compound	symmetry	case	theory	remark	result
Gd2CuO4	I4/mmm	-1.5% uniaxial strain along [001]	PBE	doubtful	near-Fermi-level density of states (DOS, window half-width ≈ 0.2 eV) 0.113 states/eV per atom; DOS spin polarization near E<sub>F</sub> 8.69 %
ordered Ta<sub>0.5</sub>Nb<sub>0.5</sub>N	#187	P-6m2-type order, 25% pairs of dissimilar atoms	PET-MAD-S 1.6 (machine-learned potential)	-	formation enthalpy -1.3 eV per atom
L12 NbRu3	Pm-3m	at 7.5 GPa	PBEsol	-	C44 203.1 GPa; ν<sub>VRH</sub> 0.296; isotropic aggregate V<sub>P</sub> 6.710 km/s; v<sub>t</sub> (polycrystal) 3.609 km/s; elastic-constant Debye temperature T<sub>D</sub> 498.8 K
tungsten disulphide	-	nanosheet, biaxial in-plane strain ε = -1%	GFN1-xTB (tight binding)	-	elastic strain energy 2.473 meV per atom; average in-plane stress σ<sub>2D</sub> (+ tensile, − compressive) -1.323 N/m